Computed values

| Compound | Case | Functional | Remark | Adsorption energy, defined as E(adsorbate/surface) − E(surface) − E(free adsorbate) [eV] |
|---|---|---|---|---|
| Cu(acac)2 adsorbed on α-cristobalite SiO2(101) with 4.9 single silanols per nm² | non-dissociative adsorption, θ = 0.61 nm⁻² | RPBE-D3//r2SCAN+rVV10 | the same calculation in r2SCAN+rVV10 missed its lab check | -1.46 |